In experiments on ZrO2 (phase not stated), the density is 5.68 g/cm³ (powder, 298 K). DFT-PBE predicts that anatase-type zirconia has a cell length a of 4.032 angstrom, a lattice parameter c of 10.76 angstrom, a ρ of 4.680 g cm⁻³, a mean NN distance of 2.083 angstrom and a shortest interatomic distance of 2.083 angstrom.